high quartz (silicon(IV) oxide)
functional: DFT-LDA
energy relative to the Fd-3m structure: -14.84 meV/atom

hafnium(IV) sulfide [P6_3/mmc, no. 194]
functional: r2SCAN+D3(BJ)
energy relative to the Fd-3m structure: 236.6 meV/atom

fluorite-type SnO2 [Fm-3m]
functional: MACE-MPA-0 (machine-learned potential)
energy relative to the Fd-3m structure: 17.80 meV/atom